First-principles data

| formula | system | method | remark | reverse barrier (from the adsorbed products) [eV] |
|---|---|---|---|---|
| amorphous SiO₂ (4.1 OH/nm²) | etch step (*O)2Si(OH)2 + HF(g) + H2O(g) → (*O)2SiF(OH) + H2O(g) + H2O(g) (HF replacing OH, with H2O as the proton's relay), at a site where one Si atom starts bonded to O at 1.60, O at 1.63, O at 1.64, O at 1.64 Å, 1.45 nm² cell | rev-vdW-DF2//r²SCAN+rVV10 | r2SCAN+rVV10 missed its lab check on barriers; one patch of a glass that a learned potential made; one site of one small amorphous model; the surface is metastable, as it has a lower form | 0.30 |